YCu2Si2, (100)-cut slab, ~8 Å thick, outermost Cu replaced by Ni by DFT-PBEsol => density of states within about 0.2 eV of the Fermi level 0.681 states/eV per atom
orthorhombic Cr6Rh5Pt in Immm, orthorhombic, (001)-oriented surface, 11.2-Å-thick slab by DFT (r2SCAN) => density of states within about 0.2 eV of the Fermi level 1.053 states/eV per atom, spin polarisation near the Fermi level 35.12 %, largest spin moment on one atom 3.455 μB
orthorhombic Nb5Cr in Cmmm, orthorhombic, (010)-oriented surface, 6.7-Å-thick slab by hybrid DFT (HSE06) (remark: doubtful) => density of states within about 0.2 eV of the Fermi level 0.877 states/eV per atom
PdAuSb2, (10-10) film, about 15 Å thick, with Sn for the outermost Sb by DFT (r2SCAN) => density of states within about 0.2 eV of the Fermi level 0.399 states/eV per atom
tetragonal TaNb8 in I4/mmm, tetragonal, (100)-oriented surface, 19.6-Å-thick slab by r²SCAN+SOC => density of states within about 0.2 eV of the Fermi level 1.200 states/eV per atom
In2SSeTe in Cm by rev-vdW-DF2 => density of states within about 0.2 eV of the Fermi level 0.295 states/eV per atom
Mg4Pt2GaGe, (11-20)-cut slab, thickness t ≈ 11 Å (ordered-cell indices), Hg substitution at the outermost Mg sites by DFT-PBEsol (remark: doubtful) => density of states within about 0.2 eV of the Fermi level 0.345 states/eV per atom
tetragonal SrPtCuAs2 in P4/nmm, tetragonal by DFT (r2SCAN) => density of states within about 0.2 eV of the Fermi level 0.244 states/eV per atom